cubic BaPtAs, r2SCAN structure
functional: LAK
remark: without dispersion, so weakly bound layers or chains may lie too far apart
specific Sharvin conductance, (001) plane: 0.111 ×10¹⁵ S/m²
specific Sharvin conductance, (110) plane: 0.111 ×10¹⁵ S/m²
specific Sharvin conductance, (111) plane: 0.112 ×10¹⁵ S/m²

Nb4CoP in P4/mcc, r2SCAN structure
functional: PBEsol
specific Sharvin conductance, (001) plane: 0.466 ×10¹⁵ S/m²
specific Sharvin conductance, (100) plane: 0.410 ×10¹⁵ S/m²
specific Sharvin conductance, (110) plane: 0.415 ×10¹⁵ S/m²
specific Sharvin conductance, (101) plane: 0.464 ×10¹⁵ S/m²
specific Sharvin conductance, (111) plane: 0.457 ×10¹⁵ S/m²

LiSr2Ge3 in Pnnm, r2SCAN structure, axes c < a < b
functional: PBEsol
specific Sharvin conductance, (111) plane: 0.240 ×10¹⁵ S/m²

LaPdSn in P6̄2m, #189, r2SCAN structure
functional: HSE06
specific Sharvin conductance, (0001) plane: 0.226 ×10¹⁵ S/m²
specific Sharvin conductance, (101̄0) plane: 0.111 ×10¹⁵ S/m²
specific Sharvin conductance, (112̄0) plane: 0.111 ×10¹⁵ S/m²
specific Sharvin conductance, (101̄1) plane: 0.212 ×10¹⁵ S/m²